With DFT-r2SCAN, we obtain for potassium-intercalated graphite (KC8) (r2SCAN-relaxed structure, a < b < c) a mean Fermi velocity of 7.13 ×10⁵ m/s.
Calculations on tetragonal ScNi2Si2 (space group I4/mmm) (r2SCAN-relaxed structure) with DFT-PBEsol yield a mean Fermi velocity of 4.66 ×10⁵ m/s.
Calculations on Y3GaC (space group Pm-3m) (r2SCAN structure) with DFT-r2SCAN (remark: its Fermi surface is small, so slight doping could change this greatly) yield a mean Fermi velocity of 2.53 ×10⁵ m/s.
With DFT-PBEsol, we obtain for orthorhombic diruthenium phosphide (space group Pnma) (geometry optimized at the r²SCAN level, axis convention b < a < c) a mean Fermi velocity of 1.93 ×10⁵ m/s.
Calculations on tetragonal YCuSb2 (space group P4/nmm) (r2SCAN-relaxed structure) with LAK yield a mean Fermi velocity of 9.95 ×10⁵ m/s.
Calculations on Ti2ReB2 (space group P4/mbm) (r2SCAN structure) with DFT-PBEsol yield a mean Fermi velocity of 5.67 ×10⁵ m/s.
With r2SCAN + spin-orbit coupling, we obtain for Heusler Ni2TiGa (space group Fm-3m) (r2SCAN structure) (remark: the lattice has imaginary phonons at 295 K in one or more functionals) a mean Fermi velocity of 3.17 ×10⁵ m/s.
Calculations on Pd7P3 (space group R-3) (r2SCAN structure) with DFT-r2SCAN yield a mean Fermi velocity of 3.99 ×10⁵ m/s.
With DFT-r2SCAN, we obtain for tetragonal Ca5Hg3 (space group I4/mcm) (r2SCAN-relaxed structure) a mean Fermi velocity of 3.97 ×10⁵ m/s.
Calculations on orthorhombic ZrBi (space group Cmcm) (r2SCAN-relaxed structure, a < b < c) with DFT-PBEsol yield a mean Fermi velocity of 2.63 ×10⁵ m/s.
Calculations on YHg3 (space group P63/mmc) (r2SCAN structure) with DFT-r2SCAN yield a mean Fermi velocity of 7.52 ×10⁵ m/s.
Calculations on tetragonal TaSiAs (space group P4/nmm) (r2SCAN-relaxed structure) with DFT-r2SCAN yield a mean Fermi velocity of 4.82 ×10⁵ m/s.